m-hafnia, tantalum replacing hafnium (TaHf), charge 0, spin 1/2, about C1 symmetry, nucleus: O with 1 Ta at 2.14 Å and 3 Hf at 2.17 to 2.27 Å, 2.14 Å from the atom with the most spin
functional: HSE
¹⁷O HFC principal value A_ii (lowest in magnitude): 5.02 MHz
intermediate-magnitude principal value of the ¹⁷O hyperfine tensor: 6.02 MHz
¹⁷O HFC principal value A_ii (greatest in magnitude): -6.19 MHz
core contribution to the ¹⁷O Fermi contact term: 1.67 MHz

m-zirconium dioxide, arsenic replacing zirconium (AsZr), charge -2, spin 1/2, about C1 symmetry, nucleus: O with 3 Zr at 2.05 to 2.16 Å, 2.91 Å from the atom with the most spin
functional: HSE
remark: this charge is never the stable one
¹⁷O HFC principal value A_ii (lowest in magnitude): -10.3 MHz
intermediate-magnitude principal value of the ¹⁷O hyperfine tensor: -10.4 MHz
¹⁷O HFC principal value A_ii (greatest in magnitude): -13.8 MHz
core contribution to the ¹⁷O Fermi contact term: 0.58 MHz

α-quartz silicon dioxide in #154, silver replacing silicon (AgSi), charge -2, spin 1/2, about C2 symmetry, nucleus: O with 2 Si at 1.59 to 1.64 Å, 4.67 Å from the atom with the most spin, mean of 2 alike
functional: HSE
¹⁷O HFC principal value A_ii (lowest in magnitude): -2.72 MHz
intermediate-magnitude principal value of the ¹⁷O hyperfine tensor: -2.80 MHz
¹⁷O HFC principal value A_ii (greatest in magnitude): -4.39 MHz
core contribution to the ¹⁷O Fermi contact term: 0.32 MHz

periclase (magnesia), boron replacing magnesium (BMg), charge 0, spin 1/2, about C3v symmetry, nucleus: O with 5 Mg at 1.96 to 2.06 Å, 2.76 Å from the atom with the most spin, mean of 3 alike
functional: HSE
¹⁷O HFC principal value A_ii (lowest in magnitude): -37.1 MHz
intermediate-magnitude principal value of the ¹⁷O hyperfine tensor: -37.2 MHz
¹⁷O HFC principal value A_ii (greatest in magnitude): -51.1 MHz
core contribution to the ¹⁷O Fermi contact term: 2.95 MHz

HZO (HfZrO4) in #7, oxygen vacancy (VO), polar orthorhombic phase, Hf and Zr in alternate (001) planes, charge +1, spin 1/2, on the O site with 1 Hf and 2 Zr at a mean 2.11 Å, about C1 symmetry, nucleus: O with 2 Hf at 2.05 to 2.14 Å and 1 Zr at 2.13 Å, 3.21 Å from the atom with the most spin
functional: HSE
¹⁷O HFC principal value A_ii (lowest in magnitude): -6.35 MHz
intermediate-magnitude principal value of the ¹⁷O hyperfine tensor: -6.40 MHz
¹⁷O HFC principal value A_ii (greatest in magnitude): -18.4 MHz
core contribution to the ¹⁷O Fermi contact term: 2.99 MHz

wurtzite zinc(II) oxide in #186, cobalt replacing zinc (CoZn), charge +1, spin 2, about Cs symmetry, nucleus: O with 4 Zn at 1.96 to 2.00 Å, 3.2 Å from the atom with the most spin
functional: HSE
¹⁷O HFC principal value A_ii (lowest in magnitude): 0.23 MHz
intermediate-magnitude principal value of the ¹⁷O hyperfine tensor: 0.85 MHz
¹⁷O HFC principal value A_ii (greatest in magnitude): 0.95 MHz
core contribution to the ¹⁷O Fermi contact term: -0.04 MHz

α-aluminum oxide in #167, iron replacing aluminum (FeAl), charge -1, spin 2, about C1 symmetry, nucleus: O with 3 Al at 1.81 to 1.93 Å and 1 Fe at 2.14 Å, 2.14 Å from the atom with the most spin, mean of 3 alike
functional: HSE
¹⁷O HFC principal value A_ii (lowest in magnitude): -7.69 MHz
intermediate-magnitude principal value of the ¹⁷O hyperfine tensor: -8.24 MHz
¹⁷O HFC principal value A_ii (greatest in magnitude): -14.6 MHz
core contribution to the ¹⁷O Fermi contact term: 1.28 MHz

bixbyite indium(III) oxide, nickel replacing indium (NiIn), charge 0, spin 1/2, on the In site with 6 O at a mean 2.18 Å, about Ci symmetry, nucleus: O with 1 Ni at 1.96 Å and 3 In at 2.19 to 2.25 Å, 1.96 Å from the atom with the most spin, mean of 2 alike
functional: HSE
¹⁷O HFC principal value A_ii (lowest in magnitude): 0.65 MHz
intermediate-magnitude principal value of the ¹⁷O hyperfine tensor: -14.1 MHz
¹⁷O HFC principal value A_ii (greatest in magnitude): -14.2 MHz
core contribution to the ¹⁷O Fermi contact term: -5.77 MHz

tetragonal SrTiO3 in I4/mcm, Al on Ti's site, charge 0, spin 1/2, about C1 symmetry, nucleus: O with 1 Al at 1.92 Å, 1 Ti at 2.16 Å and 3 Sr at 2.75 to 2.81 Å, with the most spin
functional: HSE
remark: this charge is never the stable one; some of the distortion may be the host's own
¹⁷O HFC principal value A_ii (lowest in magnitude): 67.8 MHz
intermediate-magnitude principal value of the ¹⁷O hyperfine tensor: 68.0 MHz
¹⁷O HFC principal value A_ii (greatest in magnitude): -257 MHz
core contribution to the ¹⁷O Fermi contact term: 92.5 MHz

hafnium orthosilicate (HfSiO4) in #141, oxygen vacancy complexed with an interstitial hydrogen atom (V_{O}–H_{i}), charge 0, spin 1/2, about Cs symmetry, nucleus: O with 1 Si at 1.62 Å and 2 Hf at 2.10 to 2.25 Å, 5.74 Å from the atom with the most spin
functional: HSE
remark: this charge is never the stable one
¹⁷O HFC principal value A_ii (lowest in magnitude): -19.6 MHz
intermediate-magnitude principal value of the ¹⁷O hyperfine tensor: -19.9 MHz
¹⁷O HFC principal value A_ii (greatest in magnitude): -22.6 MHz
core contribution to the ¹⁷O Fermi contact term: 0.10 MHz

monoclinic gallium(III) oxide, oxygen interstitial complexed with an oxygen interstitial (O_{i}–O_{i}), charge +1, spin 1/2, about C1 symmetry, nucleus: O with 1 O at 1.31 Å and 2 Ga at 2.03 to 2.08 Å, 1.31 Å from the atom with the most spin
functional: HSE
remark: this charge is never the stable one
¹⁷O HFC principal value A_ii (lowest in magnitude): 28.4 MHz
intermediate-magnitude principal value of the ¹⁷O hyperfine tensor: 32.7 MHz
¹⁷O HFC principal value A_ii (greatest in magnitude): -189 MHz
core contribution to the ¹⁷O Fermi contact term: 59.9 MHz

alpha-quartz germania, oxygen vacancy (VO), charge +1, spin 1/2, about C1 symmetry, nucleus: O with 2 Ge at 1.74 to 1.77 Å, 1.77 Å from the atom with the most spin, the lower in isotropic coupling's size of 2 such
functional: HSE
remark: this charge is never the stable one
¹⁷O HFC principal value A_ii (lowest in magnitude): -4.85 MHz
intermediate-magnitude principal value of the ¹⁷O hyperfine tensor: -5.72 MHz
¹⁷O HFC principal value A_ii (greatest in magnitude): -71.8 MHz
core contribution to the ¹⁷O Fermi contact term: 18.4 MHz

InGaZnO4 in P2/m, N on O's site next to a vacancy of In, Ga and Zn ordered in rows, charge 0, spin 1, on the In site with 6 O at a mean 2.19 Å and the O site with 1 Ga and 3 In at a mean 2.15 Å, about C1 symmetry, nucleus: O with 1 N at 1.23 Å, part of the defect, 1.23 Å from the atom with the most spin
functional: HSE
¹⁷O HFC principal value A_ii (lowest in magnitude): 44.0 MHz
intermediate-magnitude principal value of the ¹⁷O hyperfine tensor: -68.1 MHz
¹⁷O HFC principal value A_ii (greatest in magnitude): -81.8 MHz
core contribution to the ¹⁷O Fermi contact term: 65.0 MHz

4H-silicon carbide in #186, carbon interstitial complexed with an interstitial oxygen atom (C_{i}–O_{i}), 4H polytype, charge +1, spin 1/2, about Cs symmetry, nucleus: O with 1 C at 1.46 Å and 2 Si at 1.67 to 1.74 Å, part of the defect, 2.18 Å from the atom with the most spin
functional: HSE
¹⁷O HFC principal value A_ii (lowest in magnitude): 1.62 MHz
intermediate-magnitude principal value of the ¹⁷O hyperfine tensor: 2.73 MHz
¹⁷O HFC principal value A_ii (greatest in magnitude): 2.84 MHz
core contribution to the ¹⁷O Fermi contact term: -0.15 MHz

rutile (titania), titanium vacancy (VTi), charge 0, spin 1, about C1 symmetry, nucleus: O with 2 Ti at 1.80 Å, 2.49 Å from the atom with the most spin
functional: HSE
remark: the state is in doubt
¹⁷O HFC principal value A_ii (lowest in magnitude): 0.36 MHz
intermediate-magnitude principal value of the ¹⁷O hyperfine tensor: 0.93 MHz
¹⁷O HFC principal value A_ii (greatest in magnitude): -3.33 MHz
core contribution to the ¹⁷O Fermi contact term: 0.92 MHz

hexagonal La2O3 in P-3m1, C on O's site, charge -1, spin 1/2, on the O site with 6 La at a mean 2.73 Å, about D3d symmetry, nucleus: O with 4 La at 2.35 to 2.48 Å, 4.6 Å from the atom with the most spin, mean of 6 alike
functional: HSE
¹⁷O HFC principal value A_ii (lowest in magnitude): 0.07 MHz
intermediate-magnitude principal value of the ¹⁷O hyperfine tensor: 0.45 MHz
¹⁷O HFC principal value A_ii (greatest in magnitude): 0.57 MHz
core contribution to the ¹⁷O Fermi contact term: -0.04 MHz